First-principles data

## monoclinic AgRbCsSb (P21/m), neutral Sb vacancy, 32-atom supercell
DFT-r2SCAN results
remark: doubtful: the moment doesn't fit the electron count, so bands are partly filled on this k-mesh
total spin moment m_s of the cell: 0.744 Bohr magnetons
highest spin magnetic moment among all atomic sites: 0.043 Bohr magnetons

## trigonal Nb2CSSe (P3m1), sheet, number of layers: 2
HSE06+D3(BJ) results
N(E) within ~0.2 eV of E_F: 0.220 states/eV per atom

## MoZnO4, Cd on the Zn site in a sheet, site fraction 1/6
DFT-HSE06 results
remark: doubtful: it includes the strain energy of another functional's geometry
substitution energy: 0.75 eV

## monoclinic Zn6Ag3Au2(100) (C2/m), 12.5 Å thick film
DFT-PBEsol results
remark: doubtful
vacuum work function: 4.48 eV

## cubic IrRaNaH6(110) (F-43m), 8.4 Å thick film
DFT-HSE06 results
remark: doubtful: the cells may differ in a second way, such as a distortion that only some of them made, so their differences needn't come from the stated change
computed minimum vertical band gap: 4.053 eV

## L12-ordered Pt3Co
DFT-r2SCAN results
N(E) within ~0.4 eV of E_F: 0.784 states/eV per atom
spin polarization around the Fermi energy: -20.11 %
highest spin magnetic moment among all atomic sites: 2.221 Bohr magnetons
measured: ordered moment = 1.64 μB (Cu3Au type, for Co, atomically ordered)

## trigonal ordered Sn0.1875Si0.3125Ge0.5 (P3m1), In on the Si site (site 1 of 5), site fraction 1/15
MACE-MPA-0 (machine-learned potential) results
substitution energy: 0.44 eV

## tetragonal Ga2Y4N(001) (I4/mmm), 7.4 Å thick film
DFT-PBEsol results
N(E) within ~0.2 eV of E_F: 0.632 states/eV per atom

## tetragonal IrLaSiN (P4/nmm), C on the N site, site fraction 1/8
DFT-PBEsol results
substitution energy: 2.59 eV

## tetragonal ordered Cs0.5Rb0.5HCl2(100) (I422), 3.6 Å thick film
DFT-r2SCAN results
valence band maximum below the vacuum level: 7.20 eV

## FeGe3 (P-1), neutral Ge vacancy (site 3 of 3), 32-atom cell
DFT-HSE06 results
computed gap between the highest occupied and lowest unoccupied levels: 0.000 eV

## rhombohedral V2Sr3O8 (R-3m), Sn on the vanadium site, 25% Sn-doped
PBEsol+U results
total spin moment m_s of the cell: 1 Bohr magnetons